* orthorhombic W₃C₂ [Pnma, #62]: r²SCAN ΔHf 0.12 eV/atom